compound, case, functional, remark, quadrupole coupling C_Q of ²H [MHz], field-gradient asymmetry η
amorphous In-Ga-Zn oxide (In:Ga:Zn = 1:1:2), "H atom (neighbours Ga at 1.66 Å (which has 4 O), Zn at 1.78 Å (4 O); nearest O at 2.37 and 2.40 Å) at interstitial H (charge -1; as H on metal; nearest metals Ga at 1.7 Å, Zn at 1.8 Å, Zn at 2.3 Å, Ga at 2.4 Å and Ga at 3.5 Å)", DFT-r2SCAN, "such values missed their lab check, which had only other elements; a learned potential made the glass; usually not the lowest form at this charge", 0.046, 0.24
underdense amorphous InGaZnO4 of density 5.53 g/cm³, "H atom (neighbours Zn at 1.59 Å (which has 2 O), Zn at 1.94 Å (2 O); nearest O at 2.79 and 2.85 Å) at an O vacancy holding one H (charge -1; as H on metal; the missing O was bonded to 1 Ga and 2 Zn; nearest metals Zn at 1.2 Å, Zn at 1.8 Å, Ga at 1.9 Å, Zn at 3.3 Å and Ga at 3.8 Å)", DFT-r2SCAN, "such values missed their lab check, which had only other elements; a learned potential made the glass; it may ionize in a larger cell; metals trap two of the electrons, and in HSE06 such forms are almost never as stable as charge +1", 0.051, 0.44
a-In-Zn-O (cation ratio In:Zn = 2:1), "H atom (of a hydroxyl; nearest O at 0.983 and 1.99 Å; its O has Zn at 1.99 Å (which has 4 O), In at 2.30 Å (6 O), In at 2.46 Å (6 O)) at interstitial H (charge +1; as a hydroxyl; nearest metals Zn at 2.4 Å, Zn at 2.6 Å, In at 2.7 Å, In at 2.9 Å and In at 2.9 Å)", HSE06 on r2SCAN geometries, "such values missed their lab check, which had only other elements; a learned potential made the glass", 0.243, 0.04
"amorphous multicomponent oxide with In, Ga and Zn cations in a mole ratio of 5:1:3", "H atom (neighbours In at 1.79 Å (which has 4 O), In at 2.08 Å (5 O); nearest O at 2.77 and 2.84 Å) at an O vacancy holding two H (charge +2; as one H on metal and a hydroxyl; the missing O was bonded to 2 In, 1 Ga and 1 Zn; nearest metals In at 2.2 Å, Zn at 2.2 Å, In at 2.3 Å, Ga at 2.3 Å and In at 3.4 Å)", HSE06 on r2SCAN geometries, "such values missed their lab check, which had only other elements; a learned potential made the glass", 0.063, 0.11
a-In-Zn-O (cation ratio In:Zn = 1:3), "H atom (neighbours Zn at 1.62 Å (which has 3 O), Zn at 1.66 Å (3 O); nearest O at 2.45 and 2.49 Å) at an O vacancy with one H 3.0 Å away (charge -1; as H on metal; the missing O was bonded to 1 In and 3 Zn; the metals nearest to the vacant site are Zn at 1.4 Å, Zn at 1.5 Å, In at 2.1 Å, Zn at 2.5 Å and Zn at 3.2 Å)", HSE06 on r2SCAN geometries, "such values missed their lab check, which had only other elements; a learned potential made the glass; it may ionize in a larger cell; metals trap two of the electrons, and in HSE06 such forms are almost never as stable as charge +1; the sign means little, as η is near 1", 0.055, 0.96
"amorphous multicomponent oxide with In, Ga and Zn cations in a mole ratio of 2:1:2", "H atom (neighbours In at 1.89 Å (which has 4 O), In at 1.96 Å (5 O); nearest O at 2.51 and 2.66 Å) at an O vacancy holding two H (charge 0; as two H on metals; the missing O was bonded to 3 In and 1 Zn; nearest metals In at 2.0 Å, Zn at 2.1 Å, In at 2.2 Å, In at 2.3 Å and Zn at 3.6 Å)", LAK on r2SCAN geometries, "such values missed their lab check, which had only other elements; a learned potential made the glass", 0.052, 0.38
a-In-Ga-O (cation ratio In:Ga = 1:2), "H atom (neighbours In at 1.72 Å (which has 3 O), In at 2.25 Å (5 O); nearest O at 2.40 and 2.46 Å) at interstitial H (charge -1; as H on metal; nearest metals In at 1.7 Å, In at 2.3 Å, Ga at 3.0 Å, In at 3.1 Å and Ga at 3.1 Å)", LAK on r2SCAN geometries, "such values missed their lab check, which had only other elements; a learned potential made the glass; usually not the lowest form at this charge", 0.064, 0.26
amorphous Ga-Zn oxide (Ga:Zn = 1:5), "H atom (neighbours Ga at 1.60 Å (which has 3 O), Zn at 1.93 Å (3 O); nearest O at 2.77 and 2.82 Å) at an O vacancy holding one H (charge +1; as H on metal; the missing O was bonded to 1 Ga and 3 Zn; nearest metals Ga at 1.8 Å, Zn at 2.0 Å, Zn at 2.5 Å, Zn at 2.7 Å and Ga at 3.2 Å)", DFT-r2SCAN, "such values missed their lab check, which had only other elements; a learned potential made the glass", 0.068, 0.21
"amorphous multicomponent oxide with In, Ga and Zn cations in a mole ratio of 1:2:1", "H atom (of a hydroxyl; nearest O at 0.989 and 1.75 Å; its O has Zn at 2.02 Å (which has 4 O), In at 2.22 Å (6 O), In at 2.28 Å (6 O)) at interstitial H (charge -1; as a hydroxyl; nearest metals Zn at 2.3 Å, Ga at 2.6 Å, In at 2.7 Å, In at 2.7 Å and In at 2.8 Å)", HSE06 on r2SCAN geometries, "such values missed their lab check, which had only other elements; a learned potential made the glass; metals trap two of the electrons, and in HSE06 such forms are almost never as stable as charge +1; includes a lasting rearrangement of the glass", 0.220, 0.06
"amorphous multicomponent oxide with In, Ga and Zn cations in a mole ratio of 10:1:1", "H atom (neighbours Ga at 1.68 Å (which has 3 O), In at 1.93 Å (4 O); nearest O at 2.54 and 2.72 Å) at an O vacancy holding two H (charge +2; as one H on metal and a hydroxyl; the missing O was bonded to 2 In and 1 Ga; nearest metals Ga at 1.8 Å, In at 2.0 Å, In at 2.3 Å, In at 3.2 Å and In at 3.5 Å)", DFT-r2SCAN, "such values missed their lab check, which had only other elements; a learned potential made the glass", 0.074, 0.23
"amorphous multicomponent oxide with In, Ga and Zn cations in a mole ratio of 1:1:4", "H atom (of a hydroxyl; nearest O at 1.025 and 1.54 Å; its O has Zn at 2.01 Å (which has 4 O), Zn at 2.06 Å (3 O), Zn at 2.08 Å (5 O)) at interstitial H (charge -1; as a hydroxyl; nearest metals Zn at 2.3 Å, Zn at 2.5 Å, Zn at 2.5 Å, Zn at 2.6 Å and Zn at 2.9 Å)", HSE06 on r2SCAN geometries, "such values missed their lab check, which had only other elements; a learned potential made the glass; metals trap two of the electrons, and in HSE06 such forms are almost never as stable as charge +1; includes a lasting rearrangement of the glass", 0.142, 0.04
amorphous Ga-Zn oxide (Ga:Zn = 1:2), "H atom (neighbours Ga at 1.68 Å (which has 3 O), Zn at 1.73 Å (3 O); nearest O at 2.62 and 2.77 Å) at an O vacancy with one H 4.0 Å away (charge -1; as H on metal; the missing O was bonded to 1 Ga and 2 Zn; the metals nearest to the vacant site are Zn at 1.4 Å, Zn at 1.7 Å, Ga at 2.1 Å, Ga at 3.1 Å and Zn at 3.2 Å)", LAK on r2SCAN geometries, "such values missed their lab check, which had only other elements; a learned potential made the glass; metals trap two of the electrons, and in HSE06 such forms are almost never as stable as charge +1", 0.075, 0.24
"amorphous multicomponent oxide with In, Ga and Zn cations in a mole ratio of 2:1:3", "H atom (of a hydroxyl; nearest O at 0.966 and 2.37 Å; its O has Zn at 1.94 Å (which has 5 O), Zn at 1.97 Å (5 O)) at interstitial H (charge -1; as a hydroxyl; nearest metals Zn at 2.3 Å, Zn at 2.4 Å, Ga at 2.7 Å, Zn at 2.9 Å and Ga at 3.0 Å)", LAK on r2SCAN geometries, "such values missed their lab check, which had only other elements; a learned potential made the glass; it may ionize in a larger cell; metals trap two of the electrons, and in HSE06 such forms are almost never as stable as charge +1", 0.305, 0.04
"amorphous multicomponent oxide with In, Ga and Zn cations in a mole ratio of 1:4:1", "H atom (of a hydroxyl; nearest O at 0.983 and 1.90 Å; its O has Zn at 1.99 Å (which has 4 O), Ga at 2.04 Å (5 O), Zn at 2.17 Å (4 O)) at an O vacancy holding two H (charge +2; as one H on metal and a hydroxyl; the missing O was bonded to 1 In, 1 Ga and 1 Zn; nearest metals Ga at 2.1 Å, Zn at 2.2 Å, In at 2.7 Å, Ga at 2.8 Å and Zn at 3.1 Å)", LAK on r2SCAN geometries, "such values missed their lab check, which had only other elements; a learned potential made the glass", 0.242, 0.03
"amorphous multicomponent oxide with In, Ga and Zn cations in a mole ratio of 4:1:1", "H atom (of a hydroxyl; nearest O at 0.973 and 2.21 Å; its O has Zn at 2.06 Å (which has 4 O), Zn at 2.15 Å (4 O), In at 2.25 Å (6 O)) at interstitial H (charge +1; as a hydroxyl; nearest metals Zn at 2.4 Å, Zn at 2.5 Å, In at 2.6 Å, Ga at 2.6 Å and Ga at 2.8 Å)", HSE06 on r2SCAN geometries, "such values missed their lab check, which had only other elements; a learned potential made the glass", 0.281, 0.02
a-In-Ga-O (cation ratio In:Ga = 2:1), "H atom (neighbours Ga at 1.72 Å (which has 4 O), In at 2.01 Å (4 O); nearest O at 2.48 and 2.56 Å) at an O vacancy with one H 4.4 Å away (charge +1; as H on metal; the missing O was bonded to 1 In and 2 Ga; the metals nearest to the vacant site are Ga at 2.1 Å, Ga at 2.5 Å, In at 2.7 Å, In at 3.1 Å and Ga at 3.2 Å)", HSE06 on r2SCAN geometries, "such values missed their lab check, which had only other elements; a learned potential made the glass", 0.061, 0.18